DFT results

We ran LAK on r2SCAN geometries on an O atom (bonded to 3 Ga; 3.84 Å from the defect) at an O vacancy holding two H (charge +2; as one H on metal and a hydroxyl; the missing O was bonded to 2 Ga; nearest metals Ga at 1.8 Å, Ga at 2.0 Å, Ga at 2.7 Å, In at 3.3 Å and In at 3.5 Å) in amorphous indium gallium oxide with an atomic In:Ga ratio of 1:2 (remark: such values missed their lab check; a learned potential made the glass) and found that its quadrupole coupling C_Q of ¹⁷O is 4.53 MHz.
We ran r²SCAN on RuSi (ruthenium monosilicide) (Pm-3m) (in compression along [100], other stresses relaxed) (remark: not checked against measurements; approximate; only a few wavevectors were tested) and found that its true stress at the first instability (by a soft phonon) is 81.9 GPa and its engineering compressive strain at the first instability is 11.8 %.
When an O atom (bonded to 4 In; 3.43 Å from the defect) at an O vacancy holding one H (charge +1; as H on metal; the missing O was bonded to 3 In; nearest metals In at 1.9 Å, In at 2.0 Å, In at 2.1 Å, In at 3.6 Å and In at 3.7 Å) in amorphous In-Zn oxide (In:Zn = 5:1) is calculated with LAK on r2SCAN geometries (remark: such values missed their lab check; a learned potential made the glass), the quadrupole coupling C_Q of ¹⁷O is -1.49 MHz.
When an ordered monolayer of the phosphonic acid C12H27O3P (R-PO(OH)2 → RPO3H* + ½ H2, R = dodecyl) on bare θ-TaN(0001), ending in Ta (3.84 molecules per nm², 2 per cell) is calculated with rev-vdW-DF2 (remark: this kind of calculation missed its lab check; such changes were mostly too negative; a head's P has sunk onto the metal, so it's no plain phosphonate; a packing with broken molecules is lower, so the layer may not last; a proton has passed between the heads, so the equation gives their average form), the change in work function on coating is -2.15 eV.
When Mn on In's site in zinc-blende InP (F-43m) (charge -1, spin 5/2, about Td symmetry, nucleus: P with 4 In at 2.56 Å, 10.55 Å from the atom with the most spin, mean of 12 alike) is calculated with r2SCAN on HSE06 geometries, the net spin on the atom (in its Voronoi cell) is 0.002 electrons.
When the point defect Ru_Zr in zircon (ZrSiO4) is calculated with HSE (remark: less sure for a partly filled d or f shell; the host's gap may be too narrow), the transition level above valence band (-1/-2) is 4.40 eV and the transition level below conduction band (-1/-2) is 2.06 eV.
We ran rev-vdW-DF2//r2SCAN+rVV10 on the etch step (*CH2)(*O)2SiF + HF(g) + NH3(g) → (*CH2)(*O)SiF2 + *OH + NH3(g) (HF breaking the Si-O back bond, with NH3 as the proton's relay; CH2 in place of one of the site's O neighbours) on single-silanol-terminated (101) surface of α-cristobalite SiO2 with a hydroxyl density of 4.9 nm⁻² (1.63 nm² cell) (remark: r2SCAN+rVV10 missed its lab check on barriers; a higher saddle may lie on the way; a proton is already shared or passed in the adsorbed state) and found that its activation barrier (from the adsorbed state) is 1.43 eV.
We ran r²SCAN on Pt_i in amorphous Ta50N32O18 (relaxed from the largest voids, mean over sites) (remark: not checked against measurements; a learned potential made the glass; the glass settled further at some sites) and found that its solution energy (against bulk Pt) is 0.17 eV.
When the La_Al–C_Al pair in sapphire (alumina) (charge +1, atom: Al with 6 O at 1.79 to 2.25 Å, 3.1 Å from the defect) is calculated with HSE06 ΔSCF on r2SCAN geometries (remark: such values missed their lab check, which had only other elements), the core-level Al 2p binding-energy shift (relative to the perfect crystal) is 0.64 eV.
We ran BEEF-vdW on rev-vdW-DF2 geometries on an ordered monolayer of the carboxylic acid C7H6O2 (R-COOH → RCOO* + H*, R = phenyl, H* on a surface anion) on clean (10-10) facet of GaN (4.06 molecules per nm², 2 per cell) (remark: this kind of calculation missed its lab check; such changes were mostly too negative) and found that its change in work function on coating (the step in the vacuum level, with no band bending) is -1.17 eV.
When the point defect Mo_Ti in rutile (titanium dioxide) (charge +1, spin 1/2, about Cs symmetry, nucleus: Mo with 6 O at 1.79 to 2.09 Å, part of the defect and with the most spin) is calculated with PBEsol on HSE06 geometries (remark: transition-metal guests' couplings missed their lab check; its structure isn't quite that of the measured centre; the orbital term is left out, and may be large), the isotropic ⁹⁵Mo hyperfine coupling a is 36.1 MHz and the axial ⁹⁵Mo hyperfine coupling b (A∥ = a + 2b) is 26.7 MHz.
When an O atom (bonded to 4 In; 3.53 Å from the defect) at an O vacancy (charge 0; the missing O was bonded to 2 In and 1 Ga; nearest metals In at 1.7 Å, In at 1.9 Å, Ga at 2.6 Å, Ga at 3.1 Å and Ga at 3.4 Å) in a-InGaZnO (In:Ga:Zn = 3:2:1) is calculated with HSE06 on r2SCAN geometries (remark: such values missed their lab check; a learned potential made the glass), the quadrupole coupling C_Q of ¹⁷O is 2.08 MHz.
When H interstitial in the interfacial region of HfO2 on In-terminated (001) InP (6.2 Å into the InP from interface 2, the lower cation-terminated (001) face of InP against HfO2, bonded to 1 P at charge +1, bonded to 1 In at charge -1) is calculated with HSE (remark: one site in one model), the net spin moment (charge state 0) is 1 μB, the length of the H atom's shortest bond, to P (charge state 0) is 1.452 Å, the intrinsic atomic orbital (IAO) charge of the H atom (charge state 0) is -0.01 e and the largest Hirshfeld spin of one atom, on In (charge state 0) is 0.32 μB.
We ran r2SCAN+rVV10 on the polar Pca2₁ phase of Hf0.75Zr0.25O2 with 6.25 cat.% Gd and compensating vacancies on 1.56% of O sites (stress-free, one quasi-random Hf23Zr7Gd2O63 cell, uniform polarization reversal with oxygen crossing the cation planes, through Pbcm) (remark: not checked against measurements) and found that its switching barrier is 151.1 meV per formula unit, its energy of the reversed state relative to the start, with the dopants left in place is 2.8 meV per formula unit and its spontaneous polarization (half the charge switched along c) is 66.4 μC/cm².
When the band of the bend of OH bonded to two Zn (the lower in wavenumber of 2 such; one mode per cell) at the reacting site before the step O-H* + O-AlCl2* → (O)2AlCl* + HCl (earlier: AlCl3 monomer binds at O-H and loses Cl as HCl) on a-InGaZnO4 surface at a coverage of 6.9 OH/nm² (1.2 nm² cell) is calculated with r2SCAN+rVV10 (remark: not checked against measurements; one small patch, and a learned potential made the glass; other bonds also changed, which the equation doesn't show), the infrared intensity (per cell, field normal to the surface) is 1.2 km/mol.
We ran r²SCAN on an O atom (bonded to 3 Ga; 2.83 Å from the defect) at an O vacancy with one H 3.0 Å away (charge -1; as H on metal; the missing O was bonded to 3 Ga; the metals nearest to the vacant site are Ga at 1.5 Å, Ga at 1.8 Å, Ga at 2.3 Å, Ga at 3.2 Å and Ga at 3.5 Å) in Ga2O3 in the amorphous phase (remark: not checked against measurements; a learned potential made the glass; metals trap two of the electrons; without the cell's charged background, about 0.2 eV higher per unit of positive charge; with the core hole its sign may differ) and found that its initial-state O 1s binding-energy shift (relative to its element's mean in the defect-free film) is -0.28 eV and its initial-state O 1s binding-energy shift (relative to the same atom without the defect) is -0.14 eV.
When the reaction Si-N + H2S → Si-SH + H-N of one molecule with one Si-N bond in a-SiOCN containing 11 at.% H (Si40O40N18C10H14 cell) (at one 1.74 Å bond picked as typical, with the attacked Si bonded to 2 O and 2 N, and the leaving N to 3 Si at angles of 107° and 124° to the bond, before the molecule comes) is calculated with r2SCAN+rVV10 (remark: the glass is a bond-switching model), the Bader charge of the attacked Si is 3.18 e and the Bader charge of the leaving N is -2.32 e.
When H-covered Mo(100) at a coverage of 7.6 H atoms/nm², starting from the clean surface (0.79 nm² cell) is calculated with RPBE//r2SCAN+rVV10 (remark: r2SCAN+rVV10 missed its lab check on level shifts; r2SCAN+rVV10's magnetism here may be an artefact), the work function is 4.54 eV and the change in work function from the unmodified surface is 0.63 eV.
When an O atom (bonded to 1 In and 2 Ga; 3.69 Å from the defect) at interstitial H (charge +1; as a hydroxyl; nearest metals Ga at 2.3 Å, Ga at 2.4 Å, Ga at 2.7 Å, Ga at 2.8 Å and In at 2.9 Å) in amorphous indium gallium oxide with an atomic In:Ga ratio of 1:1 is calculated with LAK on r2SCAN geometries (remark: such values missed their lab check; a learned potential made the glass), the quadrupole coupling C_Q of ¹⁷O is 5.10 MHz.
We ran LAK on r2SCAN geometries on an O atom (bonded to 2 In and 2 Zn; 3.05 Å from the defect) at an O vacancy (charge 0; the missing O was bonded to 2 In and 2 Zn; nearest metals Zn at 1.7 Å, In at 1.9 Å, In at 2.3 Å, Zn at 2.3 Å and Zn at 2.9 Å) in amorphous indium zinc oxide with an atomic In:Zn ratio of 1:5 (remark: such values missed their lab check; a learned potential made the glass; it may ionize in a larger cell) and found that its quadrupole coupling C_Q of ¹⁷O is 2.93 MHz.
When Co on Ti's site in tetragonal SrTiO3 (I4/mcm) (charge +1, spin 1, about C1 symmetry, nucleus: Co with 6 O at 1.75 to 1.99 Å, part of the defect and with the most spin) is calculated with PBEsol on HSE06 geometries (remark: not checked against measurements; a lower, rearranged state exists; some of the distortion may be the host's own), the quadrupole coupling eQVzz/h of ⁵⁹Co is 45.8 MHz.
When hexagonal ZnO (P63mc) with V substituting for 6.25% of the Zn atoms (2.6×10²¹ cm⁻³) (periodic array of neutral dopants, at the undoped r2SCAN lattice, no spin-orbit coupling) is calculated with LAK on r2SCAN geometries (remark: not checked against measurements), the mean energy of the lowest minority-spin V d level in the conduction band (above the valence band edge) is 4.33 eV, the bottom of the lowest minority-spin V d level in the conduction band (above the valence band edge) is 4.07 eV, the top of the lowest minority-spin V d level in the conduction band (above the valence band edge) is 4.47 eV, the filling of the lowest minority-spin V d level in the conduction band is 0.0 % and the share on V of the lowest minority-spin V d level in the conduction band is 56 %.
We ran r2SCAN with semicore states on an O atom (bonded to 1 In and 3 Zn at 1.90 to 2.26 Å) in amorphous indium zinc oxide with an atomic In:Zn ratio of 1:2 (defect-free, quenched sample 6) (remark: such values missed their lab check; a learned potential made the glass) and found that its quadrupole coupling C_Q of ¹⁷O is -2.13 MHz.
We ran ωB97X-D3(BJ) on gaseous WF6(thf) (name: hexafluoro(tetrahydrofuran)tungsten) and found that its Hirshfeld charge on the W atom is 0.93 e, its Hirshfeld charge on each F atom is -0.20 e and its Hirshfeld charge on the tetrahydrofuran ligand is 0.26 e.